DFT results

crystal; symmetry; system; theory; remark; result
M-yttrium orthotantalate; No. 15; Zr_Y, at the defect's most favorable μ limit; r²SCAN with HSE06 band edges; -; defect formation energy with E_F halfway between the VBM and CBM -1.00 eV
Bi3SbTe6; R-3m; neutral Sb vacancy, Sb-rich; r²SCAN+rVV10; -; formation energy of the unrelaxed defect 1.96 eV
Li2CN2 (lithium carbodiimide); No. 139; Ca_Li; r²SCAN with HSE06 band edges; -; emission FWHM at room temperature for hole capture in charge state 0 0.61 eV
LaVO4; P21/c; interstitial O; r²SCAN with HSE06 band edges; further charges may be stable; "(+2/+1) CTL above the VBM 0.79 eV; (+2/+1) CTL below the CBM 4.36 eV; (+1/0) CTL above the VBM 0.92 eV; (+1/0) CTL below the CBM 4.23 eV; (0/-2) CTL above the VBM 2.99 eV; (0/-2) CTL below the CBM 2.16 eV"